{"compound": "Fe3CoPd4", "space_group": "C2/m", "system": "neutral Co vacancy, 32-atom cell", "method": "DFT (PBEsol)", "density of states within about 0.4 eV of the Fermi level [states/eV per atom]": 0.825, "spin polarisation near the Fermi level [%]": -57.69, "net spin moment of the cell [μB]": 46.26, "largest spin moment on one atom [μB]": 3.054}
{"compound": "SiGe", "space_group": "P-4m2", "system": "Bi substituting for Ge (next to 4 Si), 1 in 32", "measured": "Si0.5Ge0.5 (alloy, amorphous): optical gap 1.43 eV (film, hydrogenated a-Si,Ge:H, about 50 at.% Ge, magnetron sputtered, Tauc plot)", "method": "HSE06 hybrid DFT", "calculated widest gap near the Fermi level [eV]": 0.710, "calculated gap between filled and empty levels [eV]": 0.000}
{"compound": "tetragonal Ni4IrSc5", "space_group": "P4/mmm", "method": "r2SCAN+rVV10", "formation energy [eV/atom]": -0.61}
{"compound": "AlVO4", "space_group": "Cmcm", "method": "r2SCAN meta-GGA", "bulk modulus [GPa]": 121}
{"compound": "orthorhombic NiV4Ta", "space_group": "Cmmm", "method": "r2SCAN meta-GGA", "density of states within about 0.4 eV of the Fermi level [states/eV per atom]": 1.129}
{"compound": "tetragonal ordered Ta0.1Nb0.9 (101) surface", "space_group": "P4/mmm", "system": "6.4 Å film", "method": "AM05", "remark": "doubtful: it includes the strain energy of another functional's geometry", "surface energy [J/m2]": 2.87}
{"compound": "NiCu2Al2", "space_group": "R3m", "system": "In substituting for Al (next to 6 Al and 6 Cu), 1 in 14", "method": "r2SCAN-L", "density of states within about 0.4 eV of the Fermi level [states/eV per atom]": 0.493}
{"compound": "Ga4Al3P7", "space_group": "R3", "method": "r2SCAN meta-GGA", "lattice constant a [Å]": 10.22, "lattice constant c [Å]": 9.463}
{"compound": "tetragonal Al5Ni2PtCo2 (110) surface", "space_group": "P4/mmm", "system": "4.0 Å film", "method": "r2SCAN meta-GGA", "mean distance to the nearest neighbour [Å]": 2.428, "distance between the film's outermost nuclei [Å]": 2.191, "shortest distance between two atoms [Å]": 2.400}
{"compound": "AgFeZr4", "system": "slab cut parallel to the (110) plane, about 9 Å thick, with Ta for the outermost Zr", "method": "r2SCAN meta-GGA", "calculated band gap [eV]": 0.00}
{"compound": "monoclinic PtTe5 (100) surface", "space_group": "P2/m", "system": "5.1 Å film", "method": "DFT (PBEsol)", "surface energy [J/m2]": 0.32}
{"compound": "cubic Be3MgTe4", "space_group": "P-43m", "method": "r2SCAN+rVV10", "volume [Å³/atom]": 25.1}
{"compound": "ScZrZn2", "space_group": "P4/mmm", "system": "neutral Zn-on-Zr antisite, 32-atom cell", "method": "r2SCAN meta-GGA", "largest shift of a host atom [Å]": 0.114}
{"compound": "orthorhombic Ge2N2O", "space_group": "Cmc2_1", "system": "point defect Br_N, 1 in 16", "method": "DFT (PBEsol)", "substitution energy [eV]": 3.71}
{"compound": "tetragonal In3PtY4", "space_group": "P4/mmm", "method": "DFT (PBEsol)", "lowest optical phonon at the zone centre (negative if imaginary) [cm⁻¹]": 46.49}
{"compound": "monoclinic BiSrBS4 (001) surface", "space_group": "C2/m", "system": "14.6 Å film", "method": "r2SCAN+D3(BJ)-ATM+SOC", "remark": "doubtful: it includes the strain energy of another functional's geometry", "surface energy [J/m2]": 0.23}
{"compound": "orthorhombic Rh2Mo (001) surface", "space_group": "Pnma", "system": "4.1 Å film", "method": "HSE06 hybrid DFT", "density of states within about 0.2 eV of the Fermi level [states/eV per atom]": 0.674}
{"compound": "tetragonal NpNa4O5", "space_group": "I4/m", "measured": "a = 7.515, c = 4.597 Å (β)", "method": "DFT (PBEsol)", "lattice constant a [Å]": 7.532, "lattice constant c [Å]": 4.584}
{"compound": "orthorhombic Zn5Rh5Sr2", "space_group": "Pmmm", "system": "neutral point defect Va_Sr (next to 12 Rh and 6 Zn), 24-atom cell, from the pure elements", "method": "r2SCAN meta-GGA", "formation energy [eV]": 3.59}
{"compound": "CdHg4Se2Te3", "space_group": "I-4m2", "system": "(100) surface, 6.8 Å film", "method": "HSEsol", "calculated smallest direct gap [eV]": 1.092}
{"compound": "orthorhombic Zn6Ni5Ir", "space_group": "Cmmm", "method": "HSE06 hybrid DFT", "calculated band gap [eV]": 0.00}
{"compound": "orthorhombic ordered CaNi2Al0.5Ga1.5", "space_group": "C222", "method": "HSE06 hybrid DFT", "density of states within about 0.4 eV of the Fermi level [states/eV per atom]": 0.389}
{"compound": "cubic Hg4PoTe3", "space_group": "Pm-3m", "method": "r2SCAN meta-GGA", "formation energy [eV/atom]": -0.04}
{"compound": "TaMoN2", "space_group": "P-6m2", "system": "(11-20) surface, 5.7 Å film", "method": "BEEF-vdW", "remark": "doubtful: it includes the strain energy of another functional's geometry", "surface energy [J/m2]": 2.43}
{"compound": "monoclinic ScO2 (010) surface", "space_group": "C2/m", "system": "8.4 Å film", "method": "DFT (PBEsol)", "electron affinity [eV]": 1.85}
{"compound": "orthorhombic CuAgBaSe2", "space_group": "Cmme", "method": "DFT-LDA", "calculated band gap [eV]": 0.70}
{"compound": "wolframite-type MoNiO4", "system": "point defect Cr_Ni, 1 in 4", "method": "r2SCAN+rVV10", "remark": "not the ground state", "substitution energy [eV]": -2.22}
{"compound": "tetragonal AlCoMn2 (110) surface", "space_group": "P4mm", "system": "8.0 Å film", "method": "PBEsol+DMFT", "largest lasting moment of a d shell in the paramagnet [μB]": 3.698, "largest instantaneous moment of a d shell [μB]": 3.826}
{"compound": "VCdI4", "space_group": "C2/m", "method": "DFT-LDA", "largest spin moment on one atom [μB]": 2.769}
{"compound": "SrSiAs2", "system": "slab cut parallel to the (110) plane, about 10 Å thick (on the ordered crystal's own axes)", "method": "r2SCAN meta-GGA", "ionization energy [eV]": 4.43}
{"compound": "tetragonal Ni9TiSb2", "space_group": "P4/mmm", "system": "neutral point defect Va_Ni (site 3 of 4), 48-atom cell, from the pure elements", "method": "r2SCAN meta-GGA", "formation energy [eV]": 0.50}
{"compound": "trigonal BiCdKCl6 (11-20) surface", "space_group": "P312", "system": "3.5 Å film", "method": "HSE06 hybrid DFT", "ionization energy [eV]": 7.77}